DFT results

o-hafnium oxide (Pca2₁), F interstitial defect (Fᵢ) by DD-RSH-CAM (remark: a lower state may be missing; this method missed its lab check) -> transition level ε(+/-) measured from the VBM 2.46 eV, transition level ε(+/-) measured down from the CBM 4.65 eV
4H-SiC (P63mc), interstitial Si, net spin 0 μB at charge +4 and 1 μB at charge +3, in a metastable form at charge +4 by hybrid DFT (HSE06) (remark: one charge is never the lowest (negative U); an unsure charge correction) -> transition level ε(4+/3+) measured from the VBM 0.04 eV, transition level ε(4+/3+) measured down from the CBM 3.10 eV
2H-MoS2 (P63/mmc), Ta on Mo's site by DD-RSH-CAM (remark: spin-orbit coupling matters here, and is left out; may be too deep; less sure for a partly filled d or f shell; this method missed its lab check) -> transition level ε(0/-) measured from the VBM 0.16 eV, transition level ε(0/-) measured down from the CBM 1.30 eV